DFT results

tetragonal Mo5W (space group #123) / PBEsol / volume: 15.4 Å³ per atom
rhombohedral CaBi2HfO6 (space group #146), -3.6% equibiaxial strain in (0001) / r2SCAN (remark: without LO-TO splitting) / top optical phonon: 682 cm⁻¹
rhombohedral Mg2In2O5 (space group #160), uniaxial [0001] strain of +3%, laterally clamped / PBEsol+D3(BJ) / energy relative to the unstrained cell: 7.003 meV/atom / uniaxial stress, positive in tension: 5.608 GPa
RbK2TlBr4 (space group P2/m) / r2SCAN / lattice constant a: 8.192 Å / lattice constant b: 4.734 Å / lattice constant c: 8.242 Å / density: 3.786 g/cm³ / mean distance to the nearest neighbour: 3.323 Å / β of the conventional cell: 109.3 °